compound, symmetry, case, method, remark, result, measured
PtNiSi₂ (platinum nickel silicide), #26, +1.5% biaxial strain in the (100) plane, DFT (PBE), -, DOS near EF (about ±0.2 eV) 0.267 states/eV per atom; energy difference ΔE with respect to the unstrained lattice 4.237 meV atom⁻¹; average in-plane stress (σxx + σyy)/2 (tensile > 0) 3.369 GPa, -
GeO₄Si, #4, "+1.5% biaxial strain in the (001) plane, other dimensions held", PET-MAD-S 1.6 (machine-learned potential), -, energy difference ΔE with respect to the unstrained lattice 1.064 meV atom⁻¹; average in-plane stress (σxx + σyy)/2 (tensile > 0) 0.766 GPa, -
La₂RuAlO₆ (lanthanum ruthenium aluminum oxide), #148, -, PET-OMat-S (machine-learned potential), without LO-TO splitting, maximum zone-center phonon frequency (no LO-TO splitting) 707 cm⁻¹, -
α-O₇P₂Sn₂, #14, -1% biaxial strain in the (001) plane, DFT (PBEsol), -, first-shell O bond distance (max.) 1.590 Å; out-of-plane strain normal to (001) 0.336 %, -
Gd₆WO₁₂ (gadolinium tungsten oxide), #148, -, PBE+U, -, magnetic moment 0.00 Bohr magnetons per atom, -
Hf₃TiO₈ (hafnium titanium oxide), #25, -, BLYP, doubtful, electron effective mass m* 3.35 mₑ, -
double perovskite La₂MgO₆Ti, -, -, LAK, -, "theoretical direct gap Eg,dir 3.821 eV", -
Bi2MnFeO6, R3, -, r2SCAN meta-GGA, doubtful: it includes the strain energy of another functional's geometry, E_f -1.59 eV/atom, -
Cd₂Sb₂Te₅, #164, +2.25% uniaxial strain along [11-20], PET-OMat-S+D3(BJ) (machine-learned potential), -, volume per atom 29.6 Å³/atom, -
HfZr₂Ti₂N₅ (hafnium zirconium titanium nitride), #166, -, SevenNet-l3i5 (machine-learned potential), -, frequency of the lowest Γ-point optical mode (negative values denote imaginary frequencies) 78.65 cm⁻¹, -
MoSSe, -, "2D sheet, -1% biaxial strain in its plane", HSE06@PBE, -, "theoretical direct gap Eg,dir 2.267 eV", -
Zr2NbGe6, C222, -, DFT-LDA, -, E_f -0.56 eV/atom, -
BiSbSeTe₂, -, 2D sheet, DFT (PBEsol), doubtful: it includes the strain energy of another functional's geometry, E_f -0.20 eV/atom, -
α-FeNaO₂, -, -, DFT (PBEsol), not the ground state; doubtful, DOS(EF) 0.325 states/eV per atom; maximum local spin moment 3.799 Bohr magnetons, "FeNaO2 (β, Pna21): ordered moment 4.2 μB (for Fe, 290 K)"
CaClNSr, #160, +1.2% biaxial strain in the (0001) plane, HSE06@PBE, -, "theoretical direct gap Eg,dir 3.389 eV", -
Al₂AsP, #115, -, r2SCAN meta-GGA, -, E_f -0.68 eV/atom, -